| Formula | Symmetry | Case | Theory | Shortest hydrogen-ruthenium distance [angstrom] |
|---|---|---|---|---|
| Ru | P6₃/mmc | F-H complex (off-center substitutional F at the Ru site, interstitial H), 96-site supercell, F–H distance 3.55 Å, no shared host neighbors, F coordinated by 3 Ru and H by 6 Ru | r²SCAN | 1.91 |